First-principles data

PBEsol on HSE06 geometries run on AlN (aluminum nitride), vacancy–Sc complex (VAl–ScAl), charge -2, spin 1/2, about C1 symmetry, nucleus: Al with 4 N at 1.88 to 1.90 Å, 4.6 Å from the atom with the most spin (remark: the isotropic part lacks core polarization) finished: ²⁷Al isotropic hyperfine coupling constant = 5.95 MHz, axial part b of the aluminum-27 hyperfine interaction (A∥ = A_iso + 2b) = 1.15 MHz
DD-PBE0 on HSE06 geometries run on α-Al2O3, N–Ca complex (NO–CaAl), charge +1, spin 1/2, about C1 symmetry, nucleus: Al with 6 O at 1.80 to 2.03 Å, 3.47 Å from the atom with the most spin (remark: this charge is never the stable one; the isotropic part lacks core polarization) finished: ²⁷Al isotropic hyperfine coupling constant = -5.33 MHz, axial part b of the aluminum-27 hyperfine interaction (A∥ = A_iso + 2b) = 1.14 MHz